First-principles data

VMo2C2 (space group Cmcm) by r2SCAN => theoretical band-gap energy 0.0 eV
FePt5I12 (space group I-4m2) by r2SCAN+rVV10 => theoretical band-gap energy 0.3 eV
Rh2CoGe (space group Fm-3m) by r2SCAN => maximum local magnetic moment 2.05 μB, saturation magnetic polarisation J<sub>s</sub> 0.65 T, absolute spin polarisation at the Fermi level 43 %, energy by which FM order is favored over the best competing order 100 meV per magnetic atom
LiYMgBN<sub>3</sub> (space group P3m1) by r2SCAN => net spin moment 0.0 μB per atom
LuHf2N2 (space group R-3m), (01-18) surface by r2SCAN => work function 2.7 eV
lutetium yttrium sulfide (Lu<sub>3</sub>YS<sub>6</sub>) (space group Fdd2), Mg incorporated on the Lu sublattice by r2SCAN, against HSE06's band edges => depth of the donor charge transition level from the CBM 2.24 eV, dopant acceptor level above the VBM 0.50 eV, trap depth of the deepest defect level, relative to the nearest band edge 0.50 eV
Hf9N10 (space group P2/m) by r2SCAN => enthalpy of formation -1.9 eV per atom
Ba<sub>5</sub>SiB<sub>2</sub>N<sub>6</sub> (space group Imm2), (112) face by r2SCAN+rVV10 (remark: perhaps lowered by a distortion) => surface energy σ 0.8 J/m²
platinum thorium oxide (Pt<sub>2</sub>ThO<sub>4</sub>) (space group I4<sub>1</sub>/a), N incorporated on the O sublattice by a hydrogen-like model (on r2SCAN's band mass) (remark: a hydrogen-like estimate) => dopant acceptor level above the VBM 0.04 eV, trap depth of the deepest defect level, relative to the nearest band edge 0.04 eV
Fe<sub>3</sub>Pd intermetallic (space group Fm-3m) by r2SCAN => crystal density 8.82 g/cm^3, energy relative to competing phases 84 meV atom⁻¹, cohesive energy 4.51 eV per atom, Fermi-level density of states 0.61 per eV per atom
kieserite-type MgSeO4·H2O (space group C2/c) by PBEsol => crystal density 3.18 g/cm^3, energy relative to competing phases -23 meV atom⁻¹
indium gallium iodide (InGaI<sub>3</sub>) (space group R-3) by r2SCAN+rVV10 => rigidity modulus 3 GPa, Young's modulus 8 GPa
beta-germanium(IV) selenide by HSE06+D3 => volume 28 Å^3/atom
NiB<sub>36</sub>N<sub>36</sub> (space group P3m1), (0001) face, spin-paired calculation by r2SCAN+rVV10 => surface energy σ 0.2 J/m²
bismuth niobium oxide (BiNb<sub>2</sub>O<sub>6</sub>) (space group Pnma) by r2SCAN (remark: the magnetic order is undecided) => maximum local magnetic moment 0.24 μB, saturation magnetic polarisation J<sub>s</sub> 0.10 T, absolute spin polarisation at the Fermi level 100 %, energy by which FM order is favored over the best competing order 1 meV per magnetic atom
sodium chromium fluoride (NaCrF<sub>6</sub>) (space group Pnma) by r2SCAN+U+rVV10 => crystal density 3.11 g/cm^3, energy relative to competing phases -35 meV atom⁻¹
magnesium nickel oxide (MgNiO<sub>3</sub>) (space group P-31c) by HSE06 => theoretical band-gap energy 2.7 eV
barium magnesium germanide (Ba<sub>2</sub>MgGe<sub>2</sub>) (space group P4/mbm) by r2SCANh => enthalpy of formation -0.5 eV per atom
Mg2HfS4 (space group Cmmm) by r2SCAN+rVV10 => volume 20 Å^3/atom
Th2CAs (space group P63/mmc) by r2SCAN+rVV10 => theoretical band-gap energy 0.0 eV
TaSeCl (space group C2/m) by vdW-DF-cx => volume 22 Å^3/atom
Tl<sub>3</sub>CaCdTa<sub>3</sub>O<sub>14</sub> (space group C2/c) by PBEsol => crystal density 8.80 g/cm^3, energy relative to competing phases 28 meV atom⁻¹
barium copper telluride (Ba<sub>2</sub>Cu<sub>2</sub>Te) (space group R-3m), (01-15) face by r2SCAN => work function 2.7 eV
neodymium copper germanide (Nd<sub>3</sub>Cu<sub>4</sub>Ge<sub>4</sub>) (space group Immm) by r2SCAN => rigidity modulus 59 GPa, Young's modulus 148 GPa
magnesium cadmium telluride (Mg<sub>2</sub>CdTe<sub>3</sub>) (space group Cc) by HSEsol => enthalpy of formation -0.9 eV per atom
hafnium nickel germanide (HfNiGe) (space group F-43m) by DD-r2SCANH with spin-orbit coupling => theoretical band-gap energy 0.8 eV
RhAuCd<sub>2</sub> intermetallic (space group P4/mmm) by r2SCAN => net spin moment 0.0 μB per atom
Cs<sub>2</sub>Pt<sub>2</sub>In intermetallic (space group Immm), (001) face by r2SCAN+rVV10 => work function 1.6 eV
ruthenium germanide (Ru<sub>4</sub>Ge<sub>3</sub>) (space group I-43d) by r2SCAN => crystal density 10.16 g/cm^3, energy relative to competing phases 328 meV atom⁻¹, cohesive energy 5.17 eV per atom, Fermi-level density of states 1.15 per eV per atom
MgIn<sub>4</sub>Al<sub>2</sub>SiP<sub>8</sub> (space group P2) by derived from HSE06, and from the study of doping limits (r2SCAN+rVV10, against HSE06's band edges) => width of the Fermi-level window between the doping limits 0.33 eV
Hg<sub>2</sub>Co<sub>12</sub>Si<sub>16</sub>O<sub>41</sub>Cl<sub>8</sub> (space group Cm) by r2SCAN+U+rVV10 => enthalpy of formation -2.3 eV per atom
Ba<sub>2</sub>GaSbO<sub>6</sub> (space group Fm-3m) by evGW0 from r2SCAN => lowest direct quasiparticle bandgap at the evGW₀ level 2.78 eV